Simulation summary

triclinic C2 O5 Zr1 [P-1, triclinic]; r²SCAN+rVV10; volume per atom 12.6 Å³ per atom